Calculations on the reaction Hf(NMe2)4 → Hf(NMe2)3* + NMe2* (Hf(NMe2)4 = tetrakis(dimethylamido)hafnium) at a full inhibitor layer of 3-hexyne (bound by hexyne → C6H9* + H*; 2.6 per nm²) on pristine C54-TiSi₂(001) (1.57 nm² surface unit cell) with rev-vdW-DF2//r2SCAN+rVV10 (remark: not checked against measurements; the slab has a lower form) yield a transition-state energy (relative to the separated reactants) of 1.98 eV, an activation barrier (from the adsorbed state) of 2.52 eV, a shift of the transition-state energy by the inhibitor (inhibited less uninhibited surface, each at its best site) of 4.59 eV and a reaction energy (from the separated reactants to the adsorbed products) of 1.69 eV. With r2SCAN ΔSCF on r2SCAN+rVV10 geometries, we obtain for a surface O atom (bonded to H and Si, and to In of the adsorbate; 0.1 Å above the adsorbate-free surface's top heavy atom) beside the adsorbed product of the step In-O-H* + Hf(NMe2)4 → In-O-Hf(NMe2)3* + HNMe2 (earlier: InMe3 binds at O-H and loses Me as CH4, then H2O replaces the grafted group's Me with OH, releasing CH4 (twice)) on hydroxylated α-cristobalite SiO₂(101) (single silanols, 4.9 OH/nm²) (θ = 0.61 nm⁻²) (remark: its lab check passed, but had no case like this; the product may have lower forms) a core-level O 1s binding energy (from the vacuum level of the adsorbate-free surface, calibrated to one measured line) of 539.13 eV, a core-level O 1s binding-energy shift (relative to the substrate's own line) of 1.16 eV, an initial-state part of the O 1s shift (relative to the substrate's own line) of 1.09 eV and a final-state (screening) part of the O 1s shift (relative to the substrate's own line) of 0.07 eV. With LAK on r2SCAN geometries, we obtain for an O atom (bonded to 1 In, 1 Ga and 1 Zn; 3.37 Å from the defect) at interstitial H (charge -1; as a hydroxyl; nearest metals In at 2.6 Å, In at 2.7 Å, Zn at 2.8 Å, Ga at 2.8 Å and Zn at 3.2 Å) in a-In–Ga–Zn–O with cation ratio In:Ga:Zn = 2:1:1 (remark: such values missed their lab check; a learned potential made the glass; it may ionize in a larger cell; metals trap two of the electrons, and in HSE06 such forms are almost never as stable as charge +1) a quadrupole coupling C_Q of ¹⁷O of 4.55 MHz. Calculations on Al on Ni's site in NiSi2 (Fm-3m) with RPBE (remark: not checked against measurements) yield an isotropic principal value of the elastic dipole (positive if it expands the crystal) of 11.3 eV. Calculations on an O atom (bonded to 2 In and 1 Ga; 3.38 Å from the defect) at interstitial H (charge -1; as a hydroxyl; nearest metals Zn at 2.2 Å, In at 2.4 Å, In at 2.6 Å, Ga at 2.7 Å and Zn at 3.2 Å) in a-In–Ga–Zn–O with cation ratio In:Ga:Zn = 4:1:1 with r2SCAN meta-GGA (remark: such values missed their lab check; a learned potential made the glass; the structure isn't a minimum in HSE06; metals trap two of the electrons, and in HSE06 such forms are almost never as stable as charge +1; includes a lasting rearrangement of the glass) yield a quadrupole coupling C_Q of ¹⁷O of 5.00 MHz and a field-gradient asymmetry η of 0.32. Calculations on gaseous GeH3(OMe) with PBE0-D3(BJ) yield a shortest Ge-H distance (centre to ligand) of 1.521 Å, a longest Ge-H distance (centre to ligand) of 1.533 Å, a Ge-O distance (centre to ligand) of 1.776 Å, an intrinsic atomic orbital charge on the central Ge of 0.75 e and a Bader charge on the central Ge of 1.68 e. Calculations on tricarbonyl(trimethylenemethane)ruthenium adsorbed on a full inhibitor layer of pyridine (bound by pyridine → C5H4N* + ½ H2; 4.5 per nm²), less one molecule per cell, on bare TiN(100) slab (1.78 nm² surface unit cell, gas-phase pressure of 10 Pa) with transition-state theory on optB88-vdW//r2SCAN+rVV10 (remark: not checked against measurements; with estimated vibrations) yield a log10 of the equilibrium fractional coverage by the intact molecule, ignoring reactions (250 °C) of -8.7. With r2SCAN with spin–orbit coupling, we obtain for D022 Al3V (I4/mmm) (D022 structure) (remark: not checked against measurements) a ballistic conductance per area (across the (001) plane) of 0.0946 ×10¹⁵ S/m², a ballistic conductance per area (across the (100) plane) of 0.0704 ×10¹⁵ S/m², a ballistic conductance per area (across the (110) plane) of 0.0673 ×10¹⁵ S/m², a ballistic conductance per area (across the (101) plane) of 0.0775 ×10¹⁵ S/m², a ballistic conductance per area (across the (111) plane) of 0.0726 ×10¹⁵ S/m² and a ballistic conductance per area (mean over all planes) of 0.0804 ×10¹⁵ S/m². With binary-encounter-Bethe (BEB) theory on Hartree-Fock orbitals with an ωB97M-V threshold, we obtain for gaseous WCl5(NEtMe) (name: pentachloro(ethylmethylamido)tungsten) (remark: not checked against measurements; Hartree-Fock's electronic state may differ from DFT's) an electron-impact ionization rate coefficient (Maxwellian electrons, kT = 2 eV) of 4.4e-16 m³/s, an electron-impact ionization rate coefficient (Maxwellian electrons, kT = 3 eV) of 4.3e-15 m³/s, an electron-impact ionization rate coefficient (Maxwellian electrons, kT = 5 eV) of 3.2e-14 m³/s and an electron-impact ionization rate coefficient (Maxwellian electrons, kT = 10 eV) of 1.8e-13 m³/s. With HSE06 on r2SCAN geometries, we obtain for a Ga atom (bonded to 5 O; 2.38 Å from the defect) at interstitial H (charge -1; as a hydroxyl; nearest metals Zn at 2.3 Å, Ga at 2.4 Å, Zn at 2.7 Å, In at 2.8 Å and Ga at 2.8 Å) in amorphous In-Ga-Zn oxide (In:Ga:Zn = 3:1:2) (remark: such values missed their lab check; a learned potential made the glass; it may ionize in a larger cell; metals trap two of the electrons, and in HSE06 such forms are almost never as stable as charge +1; includes a lasting rearrangement of the glass) a quadrupole coupling C_Q of ⁷¹Ga of -20.2 MHz. Calculations on a Si-on-N antisite in β-Si₃N₄ (N site type: 3 × Si at mean 1.73 Å, spin polarization 1 μB at q = +2 and 0 μB at q = +1) with HSE06 hybrid DFT (remark: such barriers missed their lab check, and real ones can be far lower) yield a classical capture barrier from the configuration-coordinate curves (hole capture at charge +1) of 0.10 eV and a Marcus capture barrier (hole capture at charge +1) of 0.10 eV. Calculations on AlCl₃ adsorbate on a clean amorphous HfO₂ substrate (undissociated, 0.84 molecules/nm²) with r2SCAN+rVV10 (remark: not checked against measurements; one small patch, and a learned potential made the glass; counts from the monomer, though the vapour can be largely dimers) yield an adsorption energy (negative if bound) of -3.71 eV. Calculations on the reaction [C4H9N]H* + Ru(EtCp)2 → [C4H9N]Ru(EtCp)* + EtCpH (Ru(EtCp)2 = bis(ethylcyclopentadienyl)ruthenium) at a full inhibitor layer of butylamine (bound by BuNH2 → C4H10N* + ½ H2; 2.5 per nm²) on clean ruthenium (0001) surface (1.57 nm² surface unit cell) with r2SCAN+rVV10 (remark: not checked against measurements) yield a reaction energy (from the separated reactants to the adsorbed products) of 1.12 eV. Calculations on Cl on O's site next to a vacancy of O in α-quartz GeO2 (P3121) (in the lowest form on its migration path) with DFT (PBEsol) (remark: a rival form or path lies close; not checked against measurements) yield a lowest principal value of the elastic dipole (positive if it expands the crystal) (charge +1, Fermi level at the valence band top) of -2.9 eV, a middle principal value of the elastic dipole (positive if it expands the crystal) (charge +1, Fermi level at the valence band top) of 0.3 eV and a highest principal value of the elastic dipole (positive if it expands the crystal) (charge +1, Fermi level at the valence band top) of 3.2 eV. With ωB97M-V//ωB97X-D3(BJ), we obtain for the gas-phase dissociation MnCp(NH2)⁻ → Mn(NH2) + Cp⁻ (remark: not checked against measurements; a ground state's spin is unsure) a dissociation energy at 0 K of 1.95 eV. With r2SCAN meta-GGA, we obtain for vacancy-compensated Ca-doped Hf₀.₅Zr₀.₅O₂ (monoclinic, P21/c) with 3.12% Ca on cation sites and 1.56% vacancies on O sites (in-plane cell vectors of the polar phase's (111) plane scaled by +3% biaxial strain, own orientation of lowest energy, one special quasi-random Zr₁₆Hf₁₅CaO₆₃ cell) (remark: not checked against measurements) a shortest edge of the pseudocubic cell of 5.003 Å, a middle edge of the pseudocubic cell of 5.175 Å and a longest edge of the pseudocubic cell of 5.355 Å. Calculations on an adlayer of atomic Ti on Al-terminated γ-TiAl(110) (1.37 nm² cell) with RPBE//rev-vdW-DF2 (remark: not checked against measurements; lies above a mixture of thinner and denser layers in rev-vdW-DF2) yield a mean formation energy per adsorbate (4.4 per nm², against Ti(s)) of 0.26 eV, a mean formation energy per adsorbate (11.7 per nm², against Ti(s)) of 0.16 eV, a mean formation energy per adsorbate (13.1 per nm², against Ti(s)) of 0.14 eV and a mean formation energy per adsorbate (16.1 per nm², against Ti(s)) of 0.10 eV. Calculations on the reaction [C5H7O2]* + HfCp(NMe2)3 → NMe2* + [C5H7O2]Hf(C5H5)(NMe2)2* (HfCp(NMe2)3 = (cyclopentadienyl)tris(dimethylamido)hafnium) at a full inhibitor layer of acetylacetone (enol) (bound by Hacac → C5H7O2* + ½ H2; 2.7 per nm²) on clean copper (111) surface (1.48 nm² surface unit cell) with rev-vdW-DF2//r2SCAN+rVV10 (remark: not checked against measurements; an unconfirmed saddle) yield a transition-state energy (relative to the separated reactants) of 1.02 eV and an activation barrier (from the adsorbed state) of 1.63 eV. Calculations on gaseous HfEt⁺ (singlet, rearranged, cation of: ethylhafnium) with B2GP-PLYP-D3(BJ)//ωB97X-D3(BJ) yield an electronic energy of the triplet relative to the singlet of 0.21 eV. Calculations on polar Pca2₁ ZrO₂ with anion-site N at 3.12% and charge-compensating O vacancies at 1.56% of the O sites ((001)-oriented layer strained +2% along both in-plane axes, Zr₃₂O₆₁N₂ cell) with r2SCAN+rVV10 yield a mean Bader charge of Zr of 2.67 e, a mean Bader charge of O of -1.35 e and a mean Bader charge of N of -1.68 e. With RPBE//rev-vdW-DF2, we obtain for Al(C₂H₅)₂Cl(a) → Al(C₂H₅)Cl(a) + C₂H₅(a), CoAl(110), Al/Co termination an activation barrier from the adsorbed reactant of 0.02 eV and an energy of the transition state relative to the gas-phase reactant of -0.37 eV. With HSE06 hybrid DFT, we obtain for the H interstitial in zinc-blende GaAs (in the lowest-energy configuration along its migration path) (remark: the same calculation in r2SCAN missed its lab check) a relaxation volume (charge -1, Fermi level at the valence band top) of 3.1 Å³ and a relaxation volume (charge -1, Fermi level at the conduction band bottom) of -15.8 Å³. With HSE06-D3(BJ)//r2SCAN+rVV10, we obtain for the reaction H* + H* → H2(g) (recombinative desorption) at facing atoms of two dimer rows (Ge-H and Ge-H) on H-terminated Si(001)-(2×1) (surface cell area 2.36 nm²) (remark: r2SCAN+rVV10 missed its lab check on barriers; the path was followed in a higher electronic state) an activation barrier of 2.12 eV and a reverse barrier (from the adsorbed products) of 0.37 eV. Calculations on an isolated pair of neutral Se and Y atoms (lowest electronic state found, head-on collision, by centre-of-mass energy) with scalar-relativistic CCSD(T) (remark: not checked against measurements) yield a distance of closest approach (at 1 eV) of 1.863 Å, a distance of closest approach (at 3 eV) of 1.800 Å, a distance of closest approach (at 10 eV) of 1.652 Å, a distance of closest approach (at 30 eV) of 1.429 Å, a distance of closest approach (at 100 eV) of 1.132 Å and a distance of closest approach (at 300 eV) of 0.864 Å.